First-principles data

We ran PBEsol on Pb substituting for Ta in TaNbW4 in P-3m1 (1 in 6) and found that its ΔE_sub is 3.21 eV.